Relaxed structures from a DFT study of the etch step (*Ge)SiH3 + HF(g) → *GeH + SiH3F(g) (HF breaking the last Si-Ge back bond) on Ge(111), with one H on each top Ge atom

They can include metastable forms, forms that only their symmetry keeps from distorting, and reference structures, such as a clean host or a free molecule. Many lattices were held, and may come from another functional. Learned potentials proposed many of the starting structures, and made any amorphous part.

A slab (1 F, 54 Ge, 21 H and 1 Si atoms), relaxed in r2SCAN+rVV10 with the first 27 atoms held:
77
Lattice="11.9997 0 0 -5.9999 10.3921 0 0 0 27.5" pbc="T T F"
H 0 0 6
H 4 0 6
H 8 0 6
H -2 3.464 6
H 2 3.464 6
H 6 3.464 6
H -4 6.928 6
H 0 6.928 6
H 4 6.928 6
Ge 0 0 7.541
Ge 4 0 7.541
Ge 8 0 7.541
Ge -2 3.464 7.541
Ge 2 3.464 7.541
Ge 6 3.464 7.541
Ge -4 6.928 7.541
Ge 0 6.928 7.541
Ge 4 6.928 7.541
Ge 0 2.309 8.358
Ge 4 2.309 8.358
Ge 8 2.309 8.358
Ge -2 5.773 8.358
Ge 2 5.773 8.358
Ge 6 5.773 8.358
Ge -4 9.237 8.358
Ge 0 9.237 8.358
Ge 4 9.237 8.358
Ge 0 2.314 10.795
Ge 4.001 2.311 10.792
Ge 7.997 2.31 10.79
Ge -1.998 5.772 10.796
Ge 1.998 5.772 10.796
Ge 6 5.777 10.797
Ge -4.001 9.235 10.798
Ge 0 9.238 10.794
Ge 4.003 9.234 10.798
Ge 2.002 1.155 11.604
Ge 6.001 1.154 11.612
Ge 9.998 1.155 11.602
Ge 0.001 4.619 11.628
Ge 4.001 4.618 11.611
Ge 8 4.617 11.608
Ge -1.998 8.082 11.612
Ge 2.001 8.082 11.612
Ge 6.002 8.082 11.636
Ge 2.016 1.163 14.046
Ge 9.984 1.163 14.042
Ge 8 4.617 14.047
Ge 6 1.153 14.054
Ge 0.004 4.619 14.074
Ge 4.005 4.626 14.054
Ge -1.998 8.077 14.054
Ge 2.012 8.074 14.056
Ge 6.002 8.063 14.09
Ge -0.002 0.013 14.792
Ge -2.002 3.465 14.847
Ge 2.011 3.465 14.849
Ge 6.003 3.462 14.841
Ge -1.996 10.384 14.843
Ge 2 10.385 14.843
Ge -3.983 6.913 14.859
Ge 0.006 6.932 14.852
Ge 3.999 6.921 14.896
H 8.011 0.003 16.392
H -0.029 0.116 16.358
H 2.018 3.441 16.398
H 9.989 3.45 16.397
H 6.012 3.456 16.39
H -3.948 6.872 16.401
H -0.001 6.938 16.401
H -2.001 10.387 16.393
Si 3.888 6.834 17.273
H 6.431 9.316 17.294
H 2.643 6.101 17.619
H 5.056 6.107 17.82
H 3.811 8.205 17.832
F 6.672 8.574 17.811

A slab (1 F, 54 Ge, 21 H and 1 Si atoms), relaxed in r2SCAN+rVV10 with the first 27 atoms held:
77
Lattice="11.9997 0 0 -5.9999 10.3921 0 0 0 27.5" pbc="T T F"
H 0 0 6
H 4 0 6
H 8 0 6
H -2 3.464 6
H 2 3.464 6
H 6 3.464 6
H -4 6.928 6
H 0 6.928 6
H 4 6.928 6
Ge 0 0 7.541
Ge 4 0 7.541
Ge 8 0 7.541
Ge -2 3.464 7.541
Ge 2 3.464 7.541
Ge 6 3.464 7.541
Ge -4 6.928 7.541
Ge 0 6.928 7.541
Ge 4 6.928 7.541
Ge 0 2.309 8.358
Ge 4 2.309 8.358
Ge 8 2.309 8.358
Ge -2 5.773 8.358
Ge 2 5.773 8.358
Ge 6 5.773 8.358
Ge -4 9.237 8.358
Ge 0 9.237 8.358
Ge 4 9.237 8.358
Ge -0.003 2.313 10.796
Ge 3.998 2.309 10.796
Ge 7.998 2.307 10.793
Ge -1.998 5.769 10.797
Ge 1.998 5.77 10.804
Ge 5.996 5.767 10.796
Ge -4.004 9.237 10.788
Ge -0.001 9.233 10.796
Ge 3.993 9.235 10.796
Ge 1.996 1.152 11.604
Ge 6 1.151 11.609
Ge 9.999 1.152 11.61
Ge 0 4.617 11.636
Ge 3.999 4.614 11.63
Ge 8.001 4.615 11.611
Ge -2.006 8.081 11.603
Ge 1.997 8.078 11.628
Ge 5.999 8.08 11.599
Ge 1.999 1.149 14.043
Ge -2.006 8.081 14.042
Ge 6.005 8.082 14.035
Ge 5.999 1.146 14.052
Ge 9.997 1.151 14.052
Ge 0.001 4.615 14.086
Ge 4.005 4.613 14.077
Ge 8.001 4.613 14.054
Ge 2.002 8.075 14.076
Ge 6.008 3.451 14.846
Ge 4.019 6.93 14.837
Ge 7.998 6.924 14.832
Ge -2.002 10.387 14.831
Ge 2.001 10.388 14.848
Ge 6.001 10.386 14.83
Ge 2.005 3.446 14.85
Ge 9.997 3.455 14.852
Ge -0.013 6.933 14.852
H 8.006 0.005 16.399
H 2.009 3.386 16.399
H 6.024 3.442 16.396
H 9.985 3.442 16.403
H 7.991 6.931 16.382
H -0.06 6.961 16.4
H 4.084 6.963 16.375
H -2.004 10.386 16.382
H 6.007 10.375 16.381
H 2.029 5.782 17.307
Si 2.316 5.912 18.75
F 3.791 6.51 18.918
H 2.279 4.586 19.403
H 1.362 6.852 19.379

A slab (1 F, 54 Ge, 21 H and 1 Si atoms), relaxed in r2SCAN+rVV10 with the first 27 atoms held:
77
Lattice="11.9997 0 0 -5.9999 10.3921 0 0 0 27.5" pbc="T T F"
H 0 0 6
H 4 0 6
H 8 0 6
H -2 3.464 6
H 2 3.464 6
H 6 3.464 6
H -4 6.928 6
H 0 6.928 6
H 4 6.928 6
Ge 0 0 7.541
Ge 4 0 7.541
Ge 8 0 7.541
Ge -2 3.464 7.541
Ge 2 3.464 7.541
Ge 6 3.464 7.541
Ge -4 6.928 7.541
Ge 0 6.928 7.541
Ge 4 6.928 7.541
Ge 0 2.309 8.358
Ge 4 2.309 8.358
Ge 8 2.309 8.358
Ge -2 5.773 8.358
Ge 2 5.773 8.358
Ge 6 5.773 8.358
Ge -4 9.237 8.358
Ge 0 9.237 8.358
Ge 4 9.237 8.358
Ge 0.002 2.31 10.796
Ge 3.997 2.314 10.796
Ge 7.998 2.303 10.79
Ge -1.998 5.772 10.795
Ge 2 5.777 10.795
Ge 5.999 5.775 10.795
Ge -4 9.245 10.796
Ge 0.001 9.237 10.795
Ge 4.001 9.236 10.793
Ge 2.002 1.159 11.625
Ge 5.998 1.155 11.609
Ge 10 1.153 11.606
Ge 0.004 4.619 11.614
Ge 4 4.622 11.618
Ge 8 4.613 11.599
Ge -1.999 8.083 11.612
Ge 2.002 8.084 11.614
Ge 6.005 8.084 11.614
Ge 10.001 1.147 14.045
Ge 8.003 4.591 14.038
Ge 5.999 1.15 14.05
Ge 2.001 1.153 14.071
Ge 0.006 4.616 14.057
Ge 4.002 4.624 14.063
Ge -1.985 8.088 14.058
Ge 2.011 8.079 14.056
Ge 5.989 8.089 14.058
Ge -1.991 3.454 14.835
Ge 6 3.457 14.845
Ge 0.011 6.923 14.845
Ge 8.005 6.908 14.786
Ge 2.003 10.391 14.839
Ge -0.003 0.006 14.857
Ge 4.005 0.001 14.856
Ge 2.006 3.463 14.855
Ge 4.005 6.926 14.877
H 4.034 0.003 16.402
H 8.006 0.006 16.389
H 11.965 0.018 16.401
H 2.003 3.464 16.405
H 6.019 3.458 16.396
H 9.998 3.456 16.385
H 8.024 6.826 16.353
H 0.012 6.925 16.395
H -4.054 8.193 17.215
Si 4.074 6.963 17.254
H 5.418 6.52 17.704
H 3.828 8.345 17.734
F -4.105 9.016 17.655
H 3.046 6.052 17.814

A slab (1 F, 54 Ge, 21 H and 1 Si atoms), relaxed in r2SCAN+rVV10 with the first 27 atoms held:
77
Lattice="11.9997 0 0 -5.9999 10.3921 0 0 0 27.5" pbc="T T F"
H 0 0 6
H 4 0 6
H 8 0 6
H -2 3.464 6
H 2 3.464 6
H 6 3.464 6
H -4 6.928 6
H 0 6.928 6
H 4 6.928 6
Ge 0 0 7.541
Ge 4 0 7.541
Ge 8 0 7.541
Ge -2 3.464 7.541
Ge 2 3.464 7.541
Ge 6 3.464 7.541
Ge -4 6.928 7.541
Ge 0 6.928 7.541
Ge 4 6.928 7.541
Ge 0 2.309 8.358
Ge 4 2.309 8.358
Ge 8 2.309 8.358
Ge -2 5.773 8.358
Ge 2 5.773 8.358
Ge 6 5.773 8.358
Ge -4 9.237 8.358
Ge 0 9.237 8.358
Ge 4 9.237 8.358
Ge -0.001 2.309 10.795
Ge 3.999 2.31 10.795
Ge 7.998 2.305 10.791
Ge -1.998 5.773 10.794
Ge 2 5.773 10.795
Ge 5.997 5.775 10.795
Ge -4.001 9.241 10.796
Ge 0.001 9.237 10.795
Ge 4 9.237 10.795
Ge 2.001 1.156 11.618
Ge 5.998 1.153 11.615
Ge 9.998 1.154 11.61
Ge 0.002 4.617 11.615
Ge 4.001 4.618 11.616
Ge 8 4.614 11.602
Ge -2 8.083 11.608
Ge 2.002 8.081 11.615
Ge 6.003 8.084 11.616
Ge 9.997 1.153 14.05
Ge 8.001 4.601 14.042
Ge 1.998 1.152 14.062
Ge 5.998 1.155 14.059
Ge 0.002 4.614 14.059
Ge 4 4.626 14.06
Ge -1.984 8.091 14.052
Ge 2.01 8.08 14.059
Ge 5.989 8.091 14.065
Ge 8 0 14.846
Ge -1.997 3.458 14.844
Ge 5.999 3.465 14.847
Ge -3.99 6.918 14.791
Ge 0.01 6.924 14.842
Ge -0.005 0.01 14.855
Ge 4.001 0.001 14.854
Ge 2.004 3.462 14.851
Ge 4.005 6.927 14.884
H 8.005 0.002 16.395
H 11.976 0.031 16.398
H 2.006 3.46 16.4
H 6.016 3.465 16.397
H 9.997 3.456 16.393
H -3.944 6.836 16.358
H 0.003 6.927 16.392
H -1.993 10.381 16.404
Si 4.063 6.929 17.263
H -4.441 7.998 17.355
H 5.34 6.323 17.712
H 2.93 6.125 17.785
H 3.963 8.321 17.763
F -4.726 8.689 17.916
